{"formula": "InMn3Ti5", "sg": "Imm2", "xc": "BEEF-vdW", "remark": "doubtful: it includes the strain energy of another functional's geometry", "ΔE_mix vs. I4/mmm Ti8In and I4/mmm Mn8In [meV atom⁻¹]": -191.1}